Simulation summary

compound	space group	method	calculated minimum direct band gap [eV]
SnSiC2	No. 115	HSE06@PBE	2.866